First-principles data

formula  system  functional  remark  result
substitutional Ge on an Ga site with added H near the amorphous SiO<sub>2</sub>/amorphous InGaZnO<sub>4</sub> interface  2.5 Å from interface 1 on the amorphous InGaZnO<sub>4</sub> side  DFT-HSE06  one site in one model; not checked against measurements  energy change on passivation, atoms exchanged with H<sub>2</sub> molecules, Fermi level at midgap of amorphous InGaZnO<sub>4</sub> (negative if exothermic) -1.61 eV
Ge substituting for In, with extra H, close to the interface of amorphous Al<sub>2</sub>O<sub>3</sub> with bixbyite-type In<sub>2</sub>O<sub>3</sub>(001)  distance to interface 1: 3.7 Å, bixbyite In<sub>2</sub>O<sub>3</sub> side  HISS  one site in one model; not checked against measurements  reaction energy ΔE for passivation with a reservoir of H<sub>2</sub> molecules and the Fermi level in the middle of the bixbyite In<sub>2</sub>O<sub>3</sub> band gap (exothermic if ΔE < 0) -1.29 eV
an O vacancy with added 2 H near the interface of amorphous HfO2 on amorphous In2O3  0.6 Å into the amorphous In2O3 from interface 1  DFT-r2SCAN  one site in one model; a lower structure may be missing; the passivant doesn't stay bonded at the defect; includes a wider rearrangement of the stack; not checked against measurements  energy change on passivation, atoms exchanged with H<sub>2</sub> molecules, Fermi level at midgap of amorphous In<sub>2</sub>O<sub>3</sub> (negative if exothermic) -4.73 eV
Sn on Ga's site with added H near the interface of amorphous Al2O3 on amorphous InGaZnO4  6.9 Å into the amorphous InGaZnO4 from interface 1  DFT-r2SCAN  one site in one model; includes a wider rearrangement of the stack; not checked against measurements  energy change on passivation, atoms exchanged with H<sub>2</sub> molecules, Fermi level at midgap of amorphous InGaZnO<sub>4</sub> (negative if exothermic) -1.95 eV
an O dangling bond (backed by one Si) with added H near the interface of SiO2 on Si(001) (model 3)  5.4 Å into the amorphous SiO2 from interface 1  HISS  one site in one model; a lower structure may be missing; the same calculation in HSE06 missed its lab check  passivation energy relative to H<sub>2</sub> molecules (negative if exothermic) with the Fermi level at Si midgap -2.66 eV